First-principles data

| Crystal | Symmetry | System | Functional | Remark | Result |
|---|---|---|---|---|---|
| β-Si₃N₄(0001) functionalized with 6.0 NH₂ and 6.0 NH per square nanometer | - | reaction N-SiH2(NH2)* + NH3 → N-SiH(NH2)2* + H2 (co-reactant's ligand exchange; following N-H* + SiH2(NEt2)2 → N-SiH2(NEt2)* + HNEt2 and then N-SiH2(NEt2)* + NH3 → N-SiH2(NH2)* + HNEt2; the grafted Si is bonded to one NH of the surface), simulation cell of area 1.50 nm² | HSE06-D3(BJ)//r2SCAN+rVV10 | not checked against measurements | adsorption energy prior to reaction (negative values indicate binding) -0.41 eV; ΔE_rxn (separated reactants → separated products) -0.43 eV; E(separated products) − E(separated reactants) at the best site found -0.51 eV; energy change on going from infinitely separated reactants to surface-bound products, before any desorb -0.51 eV; volatile by-product desorption energy 0.08 eV |
| AuAl₂ (purple gold) | No. 225 | Co diffusion via vacancies, on the Al sublattice, in a pair with one Al vacancy | PBEsol on r2SCAN geometries | not checked against measurements | solute–vacancy binding energy (positive = attractive) 0.60 eV |
| Si(110), with one H on each top Si atom | - | etch step (*Si)(*SiH)2Si(OCH3) + HF(g) → (*Si)(*SiH)SiF(OCH3) + *SiH2 (HF breaking the Si-Si chain bond), 1.25 nm² cell | transition-state theory on RPBE//r2SCAN+rVV10 | r2SCAN+rVV10 missed its lab check on barriers | log10 of the elementary-step rate per free surface site in s⁻¹ from the gas at p = 1 Torr and T = 25 °C -26.6; log10 of the elementary-step rate per free surface site in s⁻¹ from the gas at p = 1 Torr and T = 250 °C -14.0; log10 of the elementary-step rate per free surface site in s⁻¹ from the gas at p = 1 Torr and T = 600 °C -7.2 |
| Cu(111) without adsorbates | - | one impact of a neutral 25 eV Xe atom, incident perpendicular to a 0 K slab, targeted 0.1 Å from the uppermost Cu atom, undeflected path passing 0.10 Å from a top Cu atom and 1.36 Å from one 2.1 Å below the top, depths positive below and negative above the uppermost host atom | r2SCAN molecular dynamics | one trajectory, not a mean | potential energy gain after 1.3 fs -0.05 eV; potential energy gain after 11.6 fs -0.07 eV; potential energy gain after 22.3 fs -0.01 eV; potential energy gain after 33 fs 0.55 eV; potential energy gain after 44.2 fs 5.50 eV; potential energy gain after 49.4 fs 9.54 eV |
| amorphous In-Ga-Zn-O (In:Ga:Zn = 10:1:1) | - | O atom (neighbours In at 2.07 Å (which has 6 O), In at 2.08 Å (6 O), In at 2.09 Å (6 O)), no defects, quench #6, broadening = 1 eV, energy calibrated to expt. ZnO peak | LAK with a full core hole on r2SCAN geometries | not checked against measurements; a learned potential made the glass | O K-edge absorption cross section at the 1st of 2 peaks 1.09 Mb; oxygen K-edge photoabsorption cross section at peak 2 of 2 0.87 Mb |
| aqueous conversion of [TeO2(C2H4NO2)2(OH)]⁻ (distorted octahedral, singlet, ligand bound by 2 amine N and 1 carboxyl O) to [TeO2(C2H4NO2)(C2H5NO2)(OH)2]⁻ (octahedral, singlet, ligand bound by 1 amine N and 1 carboxyl O, protonated at amine N) | - | balanced by liquid water; ligand, in any protonation state: glycinate | r2SCAN-D4/SMD//B3LYP-D4 with no outer waters | not checked against measurements | standard Gibbs energy change at 25 °C 5.5 kJ mol⁻¹ |
| IrO2 | P42/mnm | interstitial N, N takes a site of O and pushes that atom out, under 1 bar of N2, if no compound forms | r2SCAN+rVV10 on rescaled r2SCAN geometries | not checked against measurements | common logarithm of the equilibrium N-to-host atom ratio in solid solution at 100 °C -57.7; common logarithm of the equilibrium N-to-host atom ratio in solid solution at 400 °C -34.1; common logarithm of the equilibrium N-to-host atom ratio in solid solution at 800 °C -23.0 |
| HfC | Fm-3m | interstitial Cd | RPBE on r2SCAN geometries | not checked against measurements; it pushes an atom of C off its site | Cd defect formation energy (reference: elemental bulk Cd) 9.09 eV |
| gas-phase protolysis Cu(acac)2 + HN(CH3)2 → Cu(N(CH3)2)(acac) + Hacac | - | Hacac: acetylacetone (enol), acac: acetylacetonate | PBE0-D3(BJ)//ωB97X-D3(BJ) | the same calculation in ωB97M-V missed its lab check on transition metals' reaction enthalpies | reaction enthalpy ΔHr (298 K) 80.3 kJ mol⁻¹ |
| an uncharged 180° domain wall in an SnS-type monolayer of GeSe | - | at +4% strain along the armchair axis with the other axis held, started between two rows, two walls per 10 cells | LDA | not checked against measurements; the wall may be at a saddle, and functionals differ widely | domain-wall energy per unit length (negative when stripes are favoured) 61.58 meV/Å; wDW from the steepest inter-row gradient 6.6 angstrom; polar displacement ratio u_max/u0 (peak between walls over uniform layer) 0.97 |
| the gas-phase addition MoO2(acac)2 + BH3 → MoH(O)(BH2O)(acac)2 | - | acac: acetylacetonate | ωB97X-D3(BJ) | - | B···H separation in the product after cleavage of this bond 2.49 angstrom; MBO(B···H) for the cleaved bond in the product 0.00; r(Mo–H) for the bond formed in the product 1.64 angstrom; MBO of the newly formed Mo–H bond in the product 0.94; r(B–O) for the bond formed in the product 1.33 angstrom; MBO of the newly formed B–O bond in the product 1.32 |
| hydroxylated α-cristobalite SiO₂(101) (single silanols, 4.9 OH/nm²) | - | band of the torsion of OH bonded to Si (2 modes per cell) at the reacting site before the step O-HfCl3* + glycol → O-HfCl2(OCH2CH2OH)* + HCl (earlier: HfCl4 binds at O-H and loses Cl as HCl), simulation cell of 1.6 nm² | r2SCAN+rVV10 | such values missed their lab check in r2SCAN+rVV10; less sure, as it couples to atoms that were held | ν̃_harm of the band's lowest-wavenumber component 482 cm-1; max. harmonic freq. in the band 509 cm-1; ν̃_harm (E ⊥ surface) 487 cm-1; band position (harmonic, electric vector parallel to the surface) 498 cm-1 |
| Zn/Ti co-substituted wurtzite GaN with cation-site fractions of 16.7% Zn and 16.7% Ti | - | (0001) film under -2% biaxial strain, one quasirandom Ga₃₂Zn₈Ti₈N₄₈ supercell, lowest of the unconstrained polarization-reversal paths found, 48 f.u. reversed | HSE06 on r2SCAN+rVV10 geometries | - | calculated electronic band gap (at the transition state) 2.34 eV |
| uncovered (0001) face of ruthenium | - | surface Ru atom (bonded to 9 Ru, and to N of the adsorbate; 0.1 Å above the adsorbate-free surface's top heavy atom; one of 3 alike) beside intact adsorbed Ta(NtBu)(NEt2)3, adsorbed at a surface density of 0.63 × 10¹⁴ per cm² | r2SCAN+rVV10 | - | length of the shortest ruthenium–ruthenium bond 2.65 angstrom; Ru-Ru bond length (max) 2.81 angstrom; surface–adsorbate Ru–N bond length 2.18 angstrom |
| a-InGaO (In:Ga = 1:5) | - | O atom (bonded to 3 Ga at 1.82 to 2.02 Å), sample 4, generated by quenching, no defect introduced | r2SCAN with semicore states | such values missed their lab check; a learned potential made the glass | ¹⁷O NMR quadrupolar coupling parameter C_Q 4.37 MHz |
| amorphous HfO₂ surface with 6.7 OH nm⁻² | - | etch step *Hf + *OH + HF(g) + NH3(g) → *Hf-F + H2O(g) + NH3(g) (HF turning OH into H2O, with NH3 as the proton's relay), cell area 1.19 nm² | HSE06-D3(BJ)//r2SCAN+rVV10 | not checked against measurements; a better way to the gas may need less; one patch of a glass that a learned potential made; the product is barely a minimum | E_des,total (both gaseous products) 1.90 eV |
| bare Ir(111) | - | surface Ir atom (bonded to 9 Ir, and to Sn of the adsorbate; level with the adsorbate-free surface's top heavy atom) beside intact adsorbed SnCl4, coverage 0.98 per nm² | RPBE ΔSCF on r2SCAN+rVV10 geometries | its lab check passed, but had no case like this; partly dissociated, with a bond stretched by over 18%; at best metastable, as a reacted form is lower | Ir 4f7/2 binding energy (referenced to the Fermi level, calibrated to one measured line) 60.26 eV; ΔBE(Ir 4f7/2) vs. the substrate peak -0.55 eV |
| amorphous Ga-Zn oxide (Ga:Zn = 2:1) | - | Ga atom (bonded to 5 O at 1.85 to 2.07 Å), defect-free, quenched sample 3 | LAK on r2SCAN geometries | such values missed their lab check; a learned potential made the glass | ⁷¹Ga quadrupole coupling constant (C_Q) 19.4 MHz |
| Ti2CN | I41/amd | Ir on N's site, an ordered alloy | RPBE on r2SCAN geometries | not checked against measurements | dissolution energy of Ir with bulk Ir and N₂ as reference states 6.97 eV |
| reaction of adsorbed Al(CH₃)₃ with adsorbed WOF₄ to form adsorbed Al(CH₃)₃F and WOF₃ on W(110) | - | - | harmonic transition-state theory on optB88-vdW//rev-vdW-DF2 | the same calculation in rev-vdW-DF2 missed its lab check on barriers; a pose with a barely broken bond is lower; further bonds break past the saddle | log10 of the backward rate constant in site⁻¹ s⁻¹ at 300 °C and unit coverages 5.2 |
| bare GaN(10-10) | - | intact adsorbed AlMe2Cl, coverage 1.01 per nm² | r2SCAN on r2SCAN+rVV10 geometries | at best metastable, as a reacted form is lower | vacuum level (VL) shift due to the adsorbate, referenced to the adsorbate-free surface 0.36 eV |
| AlN (aluminum nitride) | - | Be–Be complex (BeAl–BeAl), lowest-energy configuration for each charge state | r2SCAN | not checked against measurements | min eig(Pij), elastic dipole tensor, q = -1, EF − E_VBM = 0 (positive for expansion) -11.2 eV; intermediate principal component of the defect elastic dipole in charge state -1, Fermi energy at the valence-band maximum, positive for a defect that expands the host -6.1 eV; largest principal elastic dipole component, q = -1, Fermi level referenced to and set at the VBM (positive sign for lattice dilation) -6.0 eV |
| V_P near the interface of Al₂O₃ with the In-terminated (001) face of InP | - | 1.9 Å into the InP from interface 2, the lower cation-terminated (001) face of InP against Al2O3, at a site bonded to 4 In | HSE06 | one site in one model | net spin magnetic moment in charge state -1 0.00 Bohr magnetons; minimum In–In distance across the vacancy (q = -1) 3.01 angstrom |
| AlH3(N(CH3)3) adsorbed on Al-terminated θ-CuAl2(001) precovered with 1.1 iPr-amd per nm² | - | 1.83 nm² cell, iPr-amd: N,N'-diisopropylacetamidinate | RPBE//rev-vdW-DF2 | the same calculation in rev-vdW-DF2 missed its lab check on clean surfaces | surface binding energy of the adsorbate, Eb (negative if bound) -0.42 eV |